Calculated properties

* Cl-doped Σ3 (110) twist grain boundary of bcc Mo, dopant on Mo site, 4.75 dopant atoms/nm²: r²SCAN shortest chlorine-molybdenum distance 2.57 angstrom, minimum Cl-Cl distance 2.73 angstrom, Q_Bader of solute Cl -0.74 e, GB expansion along the plane normal, referenced to the clean GB -0.04 angstrom